Computed values

We ran r2SCAN+rVV10 on monoclinic In15Ge16ReTe48 [C2] and found that its theoretical density is 6.02 g/cm^3, its decomposition energy ΔEd (compound minus competing phases) is 18 meV/atom, its cohesive energy (E_coh) is 3.15 eV per atom and its DOS at the Fermi level is 0.00 per eV per atom.

We ran r2SCAN+rVV10 on orthorhombic BaCaAg3 [Cmcm] and found that its volume is 27.9 Å³ per atom.

When a rhombohedral Sr3(BO3)2(10-14) slab [R-3c] is calculated with r2SCAN+rVV10, the surface energy σ is 0.90 J m⁻².

We ran HSE06 hybrid DFT on orthorhombic Zr3WN6 [Cmc21] and found that its calculated minimum direct energy gap is 2.90 eV.